Simulation summary

| crystal | symmetry | theory | E_f [eV per atom] |
|---|---|---|---|
| ordered Ba₀.₅Sr₀.₅CaIn | P3̄m1 | r²SCAN | -0.39 |
| Cs2CePr2Se6 | C2/m | r2SCAN+rVV10 | -1.96 |